Relaxed structures from a DFT study of an N vacancy near the interface of amorphous Al2O3 on amorphous Si3N4

They can include metastable forms and reference structures, such as a clean host or a free molecule. Learned potentials proposed many of the starting structures, and made any amorphous part.

A periodic cell (Al52N71O78Si54, charge +1), relaxed in r2SCAN:
255
Lattice="11 0 0 0 11 0 0 0 22.616" pbc="T T T"
Si 0.829 6.232 0.137
Si 5.727 1.112 0.238
O 0.023 4.785 0.223
N 6.547 2.632 0.253
N 4.457 4.813 0.298
N 10.678 1.92 0.393
O 10.981 7.563 0.508
N 0.139 10.258 0.454
Si 10.101 8.923 0.704
N 2.171 3.278 0.811
Si 5.928 4.166 0.778
Al 2.047 9.968 0.841
Al 8.698 2.346 0.961
O 8.452 0.553 1.117
Si 3.084 1.838 1.094
N 2.143 6.089 1.19
Si 3.072 4.658 1.314
Si 3.336 7.306 1.352
Si 0.218 0.681 1.51
N 6.757 9.134 1.455
N 1.926 0.679 1.603
N 8.725 6.019 1.655
N 5.872 0.482 1.85
N 2.765 8.769 2.006
Si 7.385 10.685 2.043
N 9.439 8.998 2.242
N 4.719 6.925 2.316
N 6.393 4.609 2.358
N 4.033 2.141 2.505
Si 8.663 7.461 2.624
Si 5.811 8.27 2.624
N 8.81 3.14 2.673
Si 8.115 4.718 2.663
N 3.581 4.613 3.035
N 10.888 0.312 3.129
Si 4.795 0.766 3.114
Si 5.088 5.439 3.186
N 7.105 7.445 3.381
Si 3.637 9.155 3.445
Si 9.675 10.128 3.571
N 8.066 10.788 3.639
Si 1.49 0.755 3.793
Si 3.324 3.077 3.759
N 3.264 10.914 3.783
N 1.721 2.46 3.962
N 9.558 7.194 4.004
N 0.385 4.859 4.085
Si 8.881 3.105 4.432
N 8.436 4.963 4.438
N 5.64 0.719 4.553
Si 10.211 5.802 4.657
Si 7.25 6.394 4.741
N 5.701 5.628 4.797
Si 7.254 0.454 4.995
Si 0.723 3.513 4.971
N 3.002 8.777 5.058
N 10.064 9.492 5.118
N 7.697 2.204 5.287
N 4.061 2.829 5.341
N 1.322 0.084 5.423
N 10.246 2.788 5.495
Si 2.912 10.471 5.5
Si 9.39 7.953 5.558
Si 4.94 1.439 5.922
N 7.693 7.454 5.997
N 10.331 6.671 6.172
Si 10.998 10.409 6.245
N 7.255 10.317 6.335
Si 5.238 5.518 6.44
N 1.522 3.71 6.504
Si 3.053 7.825 6.462
N 3.874 0.306 6.604
Si 3.193 3.452 6.706
N 4.717 7.228 6.73
Si 7.229 2.92 6.816
N 9.847 0.492 6.975
N 3.82 4.957 7.064
Si 7.246 8.659 7.086
N 6.098 1.658 7.185
Si 10.08 2.159 7.168
N 1.913 6.741 7.2
N 6.33 4.387 7.269
Si 0.232 6.506 7.545
Si 8.458 10.692 7.508
N 8.856 8.994 7.637
N 0.531 9.436 7.552
N 8.667 2.863 7.828
N 3.264 8.988 7.808
N 3.54 2.528 8.122
Si 0.899 3.927 8.14
Si 3.572 0.835 8.213
Si 4.62 7.998 8.247
Si 2.971 5.844 8.253
N 0.289 2.377 8.475
N 10.724 5.085 8.454
N 6.246 8.433 8.562
Si 10.243 8.879 8.57
Si 1.891 9.65 8.597
N 2.087 0.324 8.793
Si 6.323 1.108 8.82
N 10.769 7.389 8.934
N 7.696 0.058 9.014
Si 6.081 4.064 9.056
N 2.179 4.597 9.068
N 4.821 0.469 9.354
N 3.862 6.889 9.389
Si 8.336 3.244 9.492
N 6.745 2.545 9.583
Si 3.299 3.43 9.598
N 7.55 4.812 9.591
Si 1.226 1.528 9.678
Si 10.621 6.068 9.933
N 9.982 9.805 9.929
N 4.703 4.311 10.01
N 1.663 9.153 10.237
Si 6.243 8.45 10.297
Si 8.449 10.332 10.412
N 2.377 2.442 10.625
Al 3.112 8.121 10.7
N 9.396 3.079 10.829
O 6.334 6.76 10.845
N 4.747 9.11 10.847
Si 7.714 5.769 10.895
O 9.244 6.268 10.879
Si 0.352 10.035 10.94
Si 4.622 10.856 10.933
N 0.326 0.828 10.982
Al 4.61 5.806 11.062
O 0.746 5.937 11.059
N 7.528 9.065 11.193
Si 9.89 1.601 11.566
N 8.702 0.433 11.659
O 3.288 0.099 11.927
O 3.471 6.912 11.954
N 5.705 0.46 12.107
Al 2.669 1.756 12.313
Al 9.241 3.994 12.443
O 7.71 5.01 12.436
O 0.005 9.546 12.398
O 4.995 5.156 12.8
Al 0.952 5.814 12.762
Al 7.38 0.319 12.866
Al 7.311 8.474 12.971
O 3.998 2.777 13.075
O 9.85 2.328 13.192
O 1.999 4.454 13.344
O 10.574 4.728 13.26
Al 5.371 1.78 13.419
Al 4.737 10.265 13.377
Al 4.305 7.29 13.495
O 6.165 7.255 13.477
O 1.443 1.711 13.71
O 1.164 7.197 13.717
Al 9.942 9.727 13.685
Al 6.505 5.5 13.814
O 8.883 8.271 13.799
O 7.109 1.799 13.899
Al 0.639 3.374 13.911
Al 3.692 4.41 13.93
O 3.925 8.894 13.935
O 6.619 9.865 13.875
O 8.75 10.911 14.241
O 4.49 0.613 14.472
Al 8.804 1.714 14.834
O 3.823 6.176 14.779
O 0.273 9.872 14.871
Al 0.988 0.544 15.044
Al 0.878 8.208 15.017
O 7.857 5.971 15.089
O 5.954 4.278 15.154
Al 8.809 7.426 15.396
O 8.742 3.424 15.489
Al 7.455 10.262 15.542
O 10.494 1.263 15.719
O 0.543 3.573 15.687
O 3.375 3.684 15.651
O 10.518 7.404 15.955
O 2.32 0.138 16.109
Al 4.24 0.258 16.186
Al 7.462 4.571 16.189
Al 3.088 6.767 16.235
O 2.184 8.287 16.204
O 8.075 8.765 16.326
O 8.146 0.868 16.421
O 6.013 10.685 16.435
Al 4.934 3.459 16.493
O 1.74 5.686 16.595
Al 10.057 3.572 16.654
Al 1.964 3.934 16.685
O 4.86 1.76 16.886
Al 0.147 6.29 17.174
Al 6.594 1.3 17.283
O 9.758 5.189 17.342
Al 2.301 9.726 17.269
Al 9.878 0.812 17.352
O 6.808 3.183 17.361
O 6.778 5.667 17.577
O 3.952 10.117 17.595
O 4.125 6.82 17.655
O 9.563 2.491 17.978
O 9.516 10.189 18.043
O 4.527 4.15 18.088
Al 5.819 6.965 18.23
Al 8.159 8.954 18.208
O 1.458 3.432 18.312
O 6.318 8.606 18.304
O 0.441 0.802 18.384
O 1.284 9.274 18.596
Al 5.378 10.103 18.635
Al 6.28 4.305 18.741
O 6.659 0.395 18.846
O 0.777 6.441 18.801
O 8.917 7.443 18.825
Al 3.61 6.251 19.296
Al 10.903 10.267 19.26
Al 1.434 1.922 19.416
Al 9.127 5.768 19.372
Al 9.163 3.144 19.538
Al 3.971 3.384 19.641
O 7.867 4.456 19.621
O 3.224 1.803 19.691
O 10.292 4.479 19.781
O 5.321 6.164 19.85
Al 1.217 7.832 19.85
Al 1.054 4.82 19.901
O 2.901 4.81 19.97
O 3.031 7.76 19.977
O 7.955 9.457 20.066
O 5.649 3.418 20.205
O 4.472 10.184 20.169
Al 7.836 0.279 20.302
O 8.065 2.071 20.388
O 10.8 8.783 20.409
O 9.742 0.251 20.453
Al 9.138 8.187 20.605
O 1.386 0.563 20.743
O 0.988 3.163 20.923
Al 3.276 0.367 20.951
O 9.021 6.456 21.096
Al 7.157 3.389 21.239
O 1.094 6.334 21.151
Al 4.055 8.719 21.169
O 5.884 8.095 21.483
Al 10.896 0.515 21.681
O 6.64 0.041 21.827
Al 5.299 6.312 21.817
O 2.857 9.803 21.94
O 6.78 5.218 22.218
Al 6.983 9.233 22.241
O 8.73 3.706 22.292
O 8.806 8.819 22.296
N 4.072 1.239 22.438
O 3.871 7.395 22.412
Al 8.687 5.463 22.522
Si 0.694 3.293 22.564

A periodic cell (Al52N71O78Si54, charge +2, net moment 1 μB), relaxed in r2SCAN:
255
Lattice="11 0 0 0 11 0 0 0 22.616" pbc="T T T"
Si 0.889 6.254 0.134
Si 5.749 1.115 0.215
O 0.057 4.812 0.216
N 6.578 2.636 0.279
N 4.513 4.847 0.303
N 10.695 1.94 0.418
N 0.138 10.275 0.441
O 0.038 7.575 0.53
Si 10.138 8.931 0.693
Al 2.053 9.979 0.673
N 2.209 3.308 0.793
Si 5.984 4.187 0.771
Si 3.115 1.847 1.022
Al 8.733 2.336 0.967
O 8.432 0.552 1.109
N 2.21 6.117 1.192
Si 3.117 4.672 1.292
Si 3.398 7.348 1.319
N 6.792 9.127 1.304
N 1.98 0.666 1.365
Si 0.305 0.697 1.507
N 8.854 5.983 1.658
N 5.82 0.404 1.825
N 2.78 8.807 1.897
Si 7.373 10.675 2.009
N 9.494 8.996 2.244
N 4.788 6.99 2.33
Si 6.168 7.944 2.254
N 6.442 4.654 2.351
N 4.002 2.101 2.502
Si 8.891 7.405 2.637
N 8.83 3.131 2.687
Si 8.174 4.717 2.664
N 3.62 4.606 3.016
N 10.903 0.376 3.137
Si 4.701 0.683 3.08
Si 5.114 5.422 3.195
N 7.273 7.358 3.31
Si 2.322 9.23 3.473
Si 9.688 10.149 3.566
N 8.043 10.755 3.611
Si 3.321 3.066 3.748
N 3.012 10.921 3.811
Si 1.374 0.847 4.01
N 1.691 2.515 3.98
N 9.719 7.224 4.042
N 0.43 4.911 4.152
Si 8.869 3.079 4.438
N 8.464 4.975 4.446
N 5.557 0.629 4.525
Si 10.236 5.81 4.738
Si 7.27 6.356 4.737
N 5.71 5.64 4.791
Si 7.202 0.422 4.963
Si 0.711 3.548 5.017
N 2.793 8.774 5.099
N 10.048 9.533 5.133
N 7.65 2.186 5.258
N 4.04 2.809 5.337
N 10.233 2.78 5.5
N 1.264 0.169 5.593
Si 9.396 7.982 5.586
Si 2.856 10.474 5.572
Si 4.916 1.413 5.911
N 7.671 7.489 5.926
N 10.255 6.664 6.257
N 7.216 10.309 6.32
Si 10.934 10.42 6.322
Si 5.201 5.534 6.433
N 1.502 3.691 6.543
Si 2.945 7.807 6.488
N 3.865 0.291 6.626
Si 3.178 3.44 6.715
N 4.642 7.244 6.694
Si 7.197 2.916 6.805
N 9.784 0.501 7.016
N 3.786 4.96 7.052
Si 7.207 8.654 7.061
N 6.075 1.647 7.171
Si 10.054 2.163 7.19
N 1.847 6.714 7.246
N 6.297 4.393 7.25
Si 8.398 10.689 7.515
Si 0.173 6.489 7.613
N 8.822 8.986 7.618
N 0.476 9.415 7.59
N 8.639 2.884 7.811
N 3.206 8.988 7.8
N 3.531 2.522 8.128
Si 3.547 0.832 8.234
Si 0.88 3.913 8.178
Si 4.576 8.001 8.225
Si 2.942 5.828 8.268
N 0.258 2.365 8.494
N 10.701 5.062 8.509
N 6.211 8.412 8.535
Si 10.184 8.862 8.599
Si 1.845 9.647 8.617
N 2.057 0.318 8.798
Si 6.288 1.111 8.821
N 7.642 0.043 9.017
Si 6.061 4.074 9.046
N 10.689 7.373 8.988
N 2.166 4.581 9.09
N 4.794 0.474 9.37
N 3.834 6.889 9.375
Si 8.316 3.255 9.483
N 6.724 2.553 9.562
Si 3.288 3.416 9.611
N 7.53 4.824 9.579
Si 1.199 1.516 9.696
N 9.936 9.813 9.938
N 4.686 4.312 10.006
Si 10.594 6.046 9.984
N 1.625 9.144 10.249
Si 6.213 8.437 10.283
Si 8.404 10.335 10.423
N 2.362 2.425 10.632
Al 3.084 8.115 10.7
N 9.372 3.081 10.822
O 6.307 6.751 10.841
N 4.718 9.103 10.822
Si 7.68 5.752 10.908
O 9.227 6.206 10.945
Si 4.602 10.846 10.947
N 0.295 0.821 10.994
Si 0.312 10.029 10.95
Al 4.591 5.799 11.068
O 0.747 5.937 11.078
N 7.493 9.055 11.188
Si 9.858 1.604 11.568
N 8.663 0.443 11.658
O 3.269 0.09 11.94
O 3.454 6.907 11.949
N 5.688 0.446 12.121
Al 2.653 1.747 12.324
Al 9.228 4.011 12.434
O 7.666 4.982 12.44
O 10.97 9.531 12.404
O 4.976 5.147 12.798
Al 0.947 5.809 12.781
Al 7.364 0.32 12.884
Al 7.291 8.473 12.975
O 3.983 2.768 13.08
O 9.829 2.334 13.188
O 10.56 4.729 13.268
Al 5.36 1.78 13.426
O 1.986 4.445 13.354
Al 4.726 10.265 13.4
Al 4.288 7.287 13.488
O 6.147 7.251 13.471
O 1.426 1.71 13.713
O 1.171 7.197 13.723
Al 9.925 9.726 13.7
Al 6.485 5.496 13.816
O 8.865 8.271 13.799
O 7.095 1.802 13.91
Al 0.621 3.371 13.915
Al 3.68 4.403 13.933
O 3.912 8.889 13.937
O 6.606 9.862 13.899
O 8.737 10.916 14.243
O 4.499 0.614 14.495
Al 8.799 1.723 14.832
O 3.815 6.168 14.769
O 0.263 9.873 14.877
Al 0.979 0.546 15.045
Al 0.874 8.212 15.015
O 7.852 5.973 15.08
O 5.946 4.281 15.16
Al 8.807 7.423 15.39
O 8.739 3.432 15.497
Al 7.447 10.267 15.558
O 10.487 1.266 15.716
O 0.536 3.585 15.694
O 3.376 3.678 15.66
O 10.518 7.398 15.952
O 2.314 0.149 16.109
Al 4.229 0.277 16.203
Al 7.457 4.576 16.182
Al 3.095 6.776 16.222
O 2.178 8.287 16.203
O 8.094 8.773 16.331
O 8.144 0.873 16.418
Al 4.936 3.471 16.505
O 6.014 10.674 16.495
O 1.758 5.691 16.613
Al 10.053 3.584 16.66
Al 1.963 3.936 16.684
O 4.874 1.769 16.905
Al 0.164 6.299 17.176
Al 6.615 1.332 17.297
Al 2.299 9.729 17.257
Al 9.88 0.814 17.353
O 6.811 3.204 17.375
O 9.77 5.201 17.372
O 6.811 5.681 17.565
O 4.165 6.827 17.619
O 3.947 10.113 17.583
O 9.566 2.493 17.976
O 4.534 4.175 18.099
O 9.512 10.202 18.09
Al 5.852 6.98 18.196
Al 8.186 8.954 18.204
O 1.466 3.442 18.318
O 6.365 8.613 18.314
O 0.45 0.806 18.361
O 1.307 9.277 18.6
Al 5.425 10.126 18.552
O 6.72 0.404 18.84
Al 6.297 4.346 18.759
O 0.772 6.445 18.813
O 8.943 7.466 18.847
Al 3.653 6.2 19.239
Al 9.178 5.768 19.348
Al 10.947 10.289 19.283
Al 1.446 1.921 19.395
Al 9.18 3.157 19.532
Al 3.998 3.371 19.645
O 7.895 4.477 19.623
O 3.24 1.794 19.65
O 10.323 4.467 19.793
O 5.369 6.124 19.806
Al 1.266 7.835 19.842
Al 1.083 4.813 19.895
O 3.089 7.717 19.934
O 2.928 4.797 19.982
O 4.546 10.189 20.115
O 5.674 3.425 20.214
O 7.948 9.455 20.175
Al 7.872 0.316 20.289
O 8.09 2.094 20.392
O 10.851 8.794 20.424
O 9.76 0.266 20.462
Al 9.207 8.17 20.61
O 1.39 0.55 20.703
Al 3.325 0.364 20.888
O 1.014 3.154 20.93
O 9.104 6.441 21.09
Al 4.12 8.705 21.083
Al 7.189 3.401 21.246
O 1.153 6.349 21.154
O 5.93 8.063 21.402
Al 10.918 0.552 21.683
O 6.669 0.076 21.798
Al 5.353 6.298 21.752
O 2.889 9.776 21.811
Al 7.066 9.26 22.014
O 6.841 5.225 22.219
O 8.77 3.689 22.302
O 8.856 8.771 22.304
N 4.12 1.274 22.365
O 3.951 7.426 22.401
Al 8.827 5.435 22.513
Si 0.719 3.303 22.563

A periodic cell (Al52N71O78Si54, charge +2, net moment 1 μB), relaxed in r2SCAN:
255
Lattice="11 0 0 0 11 0 0 0 22.616" pbc="T T T"
Si 0.843 6.241 0.132
Si 5.736 1.132 0.221
O 0.031 4.798 0.222
N 6.552 2.653 0.265
N 4.479 4.858 0.317
N 10.686 1.935 0.411
N 0.134 10.272 0.449
O 0.011 7.576 0.524
Si 10.117 8.93 0.698
N 2.188 3.297 0.802
Si 5.951 4.195 0.774
Al 2.034 9.985 0.763
Al 8.72 2.351 0.961
O 8.45 0.561 1.106
Si 3.098 1.848 1.059
N 2.157 6.098 1.192
Si 3.084 4.667 1.308
Si 3.335 7.32 1.329
N 6.766 9.147 1.362
Si 0.264 0.694 1.509
N 1.957 0.677 1.493
N 8.788 6 1.655
N 5.86 0.467 1.836
N 2.704 8.771 1.969
Si 7.387 10.694 2.019
N 9.457 8.999 2.241
N 6.409 4.651 2.356
N 4.714 6.981 2.356
Si 5.989 8.131 2.44
N 4.022 2.139 2.502
Si 8.783 7.428 2.627
N 8.812 3.137 2.681
Si 8.14 4.72 2.664
N 3.588 4.618 3.034
N 10.911 0.315 3.131
Si 4.782 0.765 3.098
Si 5.091 5.428 3.203
N 7.185 7.398 3.333
Si 3.376 9.186 3.457
Si 9.677 10.133 3.57
N 8.058 10.78 3.623
Si 3.319 3.076 3.758
N 3.179 10.924 3.803
Si 1.433 0.788 3.899
N 1.708 2.474 3.971
N 9.639 7.207 4.02
N 0.405 4.875 4.113
Si 8.874 3.098 4.437
N 8.445 4.973 4.441
N 5.611 0.688 4.545
Si 10.229 5.805 4.695
Si 7.259 6.375 4.739
N 5.702 5.639 4.798
Si 7.238 0.447 4.985
Si 0.716 3.524 4.996
N 2.904 8.776 5.069
N 10.058 9.508 5.122
N 7.675 2.203 5.277
N 4.051 2.824 5.34
N 1.295 0.114 5.5
N 10.237 2.783 5.498
Si 9.393 7.965 5.573
Si 2.88 10.479 5.56
Si 4.933 1.436 5.923
N 7.679 7.478 5.954
N 10.294 6.664 6.213
N 7.239 10.317 6.327
Si 10.961 10.411 6.284
Si 5.222 5.529 6.444
N 1.512 3.7 6.522
Si 3.002 7.807 6.477
N 3.875 0.306 6.62
Si 3.185 3.451 6.714
N 4.681 7.243 6.709
Si 7.216 2.923 6.817
N 9.816 0.498 6.992
N 3.802 4.965 7.059
Si 7.227 8.66 7.074
N 6.09 1.658 7.183
Si 10.066 2.162 7.183
N 1.879 6.726 7.215
N 6.314 4.394 7.263
Si 8.43 10.692 7.514
Si 0.201 6.496 7.579
N 8.84 8.989 7.624
N 0.502 9.426 7.569
N 8.654 2.876 7.824
N 3.228 8.995 7.788
N 3.538 2.531 8.127
Si 3.562 0.841 8.231
Si 0.887 3.921 8.16
Si 4.596 8.009 8.236
Si 2.955 5.84 8.264
N 0.273 2.371 8.484
N 10.71 5.074 8.482
N 6.227 8.428 8.546
Si 10.213 8.87 8.586
Si 1.865 9.653 8.607
N 2.071 0.325 8.791
Si 6.307 1.113 8.826
N 7.67 0.052 9.016
N 10.734 7.383 8.96
Si 6.072 4.074 9.057
N 2.17 4.592 9.078
N 4.808 0.476 9.366
N 3.842 6.899 9.377
Si 8.326 3.254 9.493
N 6.735 2.553 9.577
Si 3.292 3.428 9.608
N 7.541 4.822 9.588
Si 1.211 1.524 9.689
N 9.957 9.811 9.932
N 4.692 4.32 10.007
Si 10.606 6.06 9.96
N 1.643 9.152 10.241
Si 6.226 8.447 10.29
Si 8.425 10.335 10.421
N 2.368 2.437 10.628
Al 3.096 8.122 10.704
N 9.384 3.084 10.83
O 6.318 6.759 10.841
N 4.729 9.11 10.827
Si 7.697 5.767 10.903
O 9.233 6.25 10.909
Si 0.33 10.034 10.947
Si 4.609 10.854 10.944
N 0.308 0.826 10.989
Al 4.603 5.804 11.073
O 0.745 5.937 11.069
N 7.507 9.064 11.191
Si 9.873 1.605 11.57
N 8.681 0.441 11.66
O 3.274 0.099 11.932
O 3.463 6.912 11.952
N 5.693 0.454 12.118
Al 2.657 1.755 12.321
Al 9.23 4.002 12.446
O 7.688 5.003 12.439
O 10.982 9.538 12.4
O 4.984 5.151 12.8
Al 0.945 5.814 12.773
Al 7.37 0.324 12.878
Al 7.295 8.477 12.975
O 3.986 2.775 13.077
O 9.835 2.333 13.194
O 10.563 4.732 13.267
Al 5.362 1.785 13.424
O 1.989 4.452 13.35
Al 4.732 10.27 13.398
Al 4.291 7.295 13.495
O 6.15 7.257 13.473
O 1.429 1.715 13.713
O 1.168 7.2 13.719
Al 9.928 9.73 13.692
Al 6.491 5.503 13.817
O 8.868 8.275 13.801
O 7.099 1.806 13.905
Al 0.627 3.377 13.916
Al 3.682 4.409 13.933
O 3.912 8.898 13.936
O 6.606 9.866 13.891
O 8.738 10.917 14.244
O 4.492 0.62 14.489
Al 8.797 1.723 14.835
O 3.817 6.176 14.776
O 0.263 9.877 14.874
Al 0.977 0.549 15.046
Al 0.872 8.214 15.014
O 7.847 5.977 15.087
O 5.943 4.282 15.158
Al 8.802 7.429 15.394
O 8.734 3.434 15.494
Al 7.444 10.269 15.553
O 10.484 1.267 15.721
O 0.532 3.584 15.694
O 3.369 3.682 15.656
O 10.513 7.405 15.952
O 2.31 0.149 16.113
Al 4.226 0.272 16.199
Al 7.451 4.577 16.186
Al 3.086 6.776 16.229
O 2.174 8.29 16.205
O 8.078 8.772 16.333
O 8.138 0.874 16.421
Al 4.928 3.467 16.498
O 6.007 10.681 16.473
O 1.745 5.691 16.605
Al 10.047 3.587 16.659
Al 1.958 3.938 16.685
O 4.86 1.767 16.902
Al 0.153 6.3 17.172
Al 6.598 1.32 17.291
Al 2.29 9.73 17.263
Al 9.868 0.818 17.355
O 6.805 3.197 17.37
O 9.755 5.205 17.364
O 6.787 5.68 17.575
O 4.135 6.832 17.642
O 3.939 10.118 17.592
O 9.557 2.499 17.977
O 4.526 4.168 18.092
O 9.49 10.206 18.085
Al 5.826 6.978 18.216
Al 8.157 8.958 18.207
O 1.457 3.442 18.319
O 6.334 8.615 18.319
O 0.433 0.807 18.379
O 1.281 9.279 18.597
Al 5.392 10.123 18.594
Al 6.283 4.327 18.748
O 6.687 0.401 18.846
O 0.768 6.448 18.806
O 8.919 7.468 18.845
Al 3.619 6.237 19.271
Al 10.914 10.281 19.274
Al 1.433 1.925 19.406
Al 9.148 5.774 19.353
Al 9.165 3.159 19.534
Al 3.976 3.385 19.638
O 7.874 4.474 19.625
O 3.225 1.805 19.673
O 10.301 4.478 19.788
O 5.332 6.155 19.834
Al 1.23 7.839 19.844
Al 1.062 4.818 19.893
O 2.908 4.811 19.977
O 3.048 7.748 19.966
O 4.499 10.196 20.145
O 5.653 3.431 20.212
O 7.923 9.457 20.164
Al 7.849 0.309 20.294
O 8.073 2.091 20.39
O 10.818 8.794 20.423
O 9.741 0.26 20.465
Al 9.168 8.18 20.612
O 1.384 0.561 20.73
Al 3.295 0.376 20.922
O 0.995 3.162 20.928
O 9.059 6.451 21.093
Al 4.078 8.724 21.129
Al 7.166 3.403 21.238
O 1.113 6.343 21.152
O 5.887 8.09 21.445
Al 10.9 0.54 21.683
O 6.649 0.08 21.811
Al 5.319 6.319 21.777
O 2.877 9.801 21.896
Al 7.029 9.264 22.083
O 6.804 5.238 22.221
O 8.742 3.704 22.297
O 8.827 8.789 22.31
N 4.093 1.266 22.404
O 3.899 7.424 22.418
Al 8.741 5.456 22.513
Si 0.703 3.303 22.562
